- cubic ZnNi₄Mg (F4̄3m), point defect Ag_Zn, 1 out of 4: SG4 near-Fermi-level density of states (DOS, window half-width ≈ 0.4 eV) 0.945 states/eV per atom